bare non-crystalline InGaZnO₄, one impact of a neutral 5 eV F atom, normally incident, aim offset 0.1 Å from the highest In atom, line passing O (at the top) at 1.69 Å and In (1.2 Å below the top) at 0.10 Å, slab 0 K, depth origin at the host's highest atom, increasing downward, negative above by r²SCAN molecular dynamics (remark: the total energy wasn't well conserved; one trajectory, not a mean; a learned potential made the glass) => change in potential energy ΔU at t = 1.2 fs -0.24 eV, change in potential energy ΔU at t = 9.8 fs -0.50 eV, change in potential energy ΔU at t = 18.1 fs -0.91 eV, change in potential energy ΔU at t = 26.3 fs 0.42 eV, change in potential energy ΔU at t = 31.4 fs 3.50 eV, change in potential energy ΔU at t = 42.1 fs -0.51 eV
β-Si3N4(0001) with 6.0 NH2 and 6.0 NH per nm², O atom (in a molecule with no bond to the surface; bonded to C and Hf; O-C 1.42 Å, O-Hf 1.91 Å) of intact adsorbed Hf(OtBu)4, coverage 0.67 per nm² by PBEsol ΔSCF on r²SCAN+rVV10 geometries (remark: its lab check passed, but had no case like this) => O 1s BE (vs. E_vac of the adsorbate-free surface, one-point calibration to experiment) 536.23 eV
trinickel silicide (Ni₃Si) in Pm3̄m, vacancy-assisted titanium migration, substitutional on the Ni site, paired with V_Ni by PBEsol on r²SCAN geometries (remark: not checked against measurements) => E_b(solute–vacancy), with E_b > 0 for attraction 0.18 eV
amorphous HfO2 between TaN(001) electrodes with 4.8 more O per nm², Hf atom (bonded to 5 O at 2.01 to 2.07 Å; bonded to the added O; 2.8 Å into the amorphous HfO2 from the electrode's outer plane) at O on N's site (0.9 Å outside the electrode's outer plane) in a stack by r²SCAN ΔSCF (remark: atoms' shifts narrowly missed their lab check; one small model of the interface; the stack has a lower, rebuilt form; without the defect, a final state screened by an electron from the metal, up to 1 eV under the poorly screened one; a final state screened by an electron from the metal, up to 1 eV under the poorly screened one; the frozen core made Hf's shifts 21% too large in test molecules) => Hf 4f BE shift vs. the same atom without the defect -0.23 eV
amorphous mixed oxide of indium, gallium and zinc in the atomic proportions 2:3:1, In atom (neighbours O at 2.09, 2.12, 2.15, 2.18, 2.32 and 2.36 Å; nearest metal In at 2.99 Å; 4.01 Å from the defect) at an O vacancy with one H 3.0 Å away (charge 0; as H on metal; the missing O was bonded to 2 In, 1 Ga and 1 Zn; the metals nearest to the vacant site are In at 1.9 Å, In at 2.0 Å, In at 2.6 Å, In at 2.9 Å and In at 3.4 Å) by HSE06 on r²SCAN geometries (remark: not checked against measurements; a learned potential made the glass; the structure isn't a minimum in HSE06; this method's Ga and In couplings were 30 to 70% too small in two measured radicals; the isotropic part lacks core polarization; this form is never the stable one in HSE06) => a_iso(¹¹⁵In) 63.7 MHz, A_min(¹¹⁵In) (hyperfine principal value of smallest magnitude) 63.0 MHz, middle eigenvalue of the In-115 hyperfine matrix (ordered by magnitude) 63.2 MHz, ¹¹⁵In HFCC (largest-magnitude principal component) 64.8 MHz
3C-gallium monophosphide, copper on the gallium site (Cu_Ga), charge -1, spin 1/2, about C1 symmetry, nucleus: P with 1 Cu at 2.29 Å and 3 Ga at 2.33 to 2.36 Å, 2.29 Å from the atom with the most spin by hybrid DFT (HSE06) (remark: the isotropic part lacks core polarization) => weakest principal phosphorus-31 hyperfine coupling 75.8 MHz, ³¹P principal hyperfine coupling constant (intermediate in magnitude) 77.9 MHz, largest-magnitude eigenvalue of A(³¹P) 196 MHz
amorphous mixed oxide of indium, gallium and zinc in the atomic proportions 1:4:1, Ga atom (bonded to 4 O; 3.34 Å from the defect) at an O vacancy with one H 2.6 Å away (charge -1; as H on metal; the missing O was bonded to 1 In and 2 Ga; the metals nearest to the vacant site are Ga at 1.4 Å, In at 1.9 Å, Ga at 2.1 Å, Zn at 3.1 Å and Ga at 3.4 Å) by DFT (r2SCAN) (remark: such values missed their lab check; a learned potential made the glass; metals trap two of the electrons, and in HSE06 such forms are almost never as stable as charge +1) => C_Q(⁷¹Ga) -15.9 MHz, EFG asymmetry parameter η 0.85
bilayer with HfSe₂ below and ZrSSe above, AbC AcB stacking, ZrSSe layered Se-Zr-S from the bottom, bottom-up stacking notation, uppercase anions, strained into a commensurate 1×1 cell by HSE06 on r²SCAN+rVV10 geometries (remark: not checked against measurements) => computed VBM–CBM gap 1.0 eV
amorphous oxide of In and Zn in the atomic ratio 1:5, Zn atom (neighbours O at 1.87, 1.92, 1.99 and 2.43 Å; nearest metal Zn at 2.60 Å; 2.4 Å from the defect) at interstitial H (charge +1; as a hydroxyl; nearest metals Zn at 2.4 Å, Zn at 2.4 Å, Zn at 2.5 Å, In at 2.7 Å and Zn at 2.7 Å) by HSE06 ΔSCF on r²SCAN geometries (remark: not checked against measurements; a learned potential made the glass; without the cell's charged background, about 0.2 eV higher per unit of positive charge) => XPS chemical shift ΔE_b of the Zn 2p level relative to its mean in the defect-free film 0.38 eV
Si(100)-(2×1), with one F on each dimer atom, C atom (in C9H17HfN2; bonded to H, 2 C and Hf; one of 5 alike) of reacted HfCp(NMe2)3 (split into C9H17FHfN2 (with F from the slab, with no bond to the surface) and C2H6N (on Si)), coverage 0.85 per nm² by PBEsol ΔSCF on r²SCAN+rVV10 geometries (remark: its lab check passed, but had no case like this; other products may be lower) => C 1s BE (vs. E_vac of the adsorbate-free surface, one-point calibration to experiment) 290.44 eV
single Bi adatom on uncoated MgO(100) by transition-state theory on HSE06//r²SCAN+rVV10 (remark: the same calculation in r2SCAN+rVV10 missed its lab check on barriers; assumes that the spin changes freely along the path; the prefactor is assumed, and may be tenfold off; only a scale, as the barrier is under 3 kT) => rate constant k_hop(25 °C) per path, easiest direction 7e+11 s⁻¹, rate constant k_hop(100 °C) per path, easiest direction 1.4e+12 s⁻¹, rate constant k_hop(250 °C) per path, easiest direction 3.1e+12 s⁻¹, rate constant k_hop(400 °C) per path, easiest direction 5.3e+12 s⁻¹
α-cristobalite SiO₂(101) with a surface Si–CH₃ density of 4.9 nm⁻², surface C atom (bonded to 2 H and Si, and to C of the adsorbate; 0.5 Å below the adsorbate-free surface's top heavy atom) beside reacted CF2 (turned into CHF2 (with H from the slab, on C)), adsorbed at a surface density of 0.61 × 10¹⁴ per cm² by HSE06 ΔSCF on r²SCAN+rVV10 geometries (remark: its lab check passed, but had no case like this; other products may be lower) => C 1s BE (vs. E_vac of the adsorbate-free surface, one-point calibration to experiment) 289.60 eV